According to GGA-PBEsol, SmLaRh2Pt2 in Imm2, #44 (under biaxial strain of -1.5% in the (001) plane) has a longest Sm–neighbour distance in the first coordination sphere of 3.298 Å and a (001) out-of-plane strain of 1.734 %.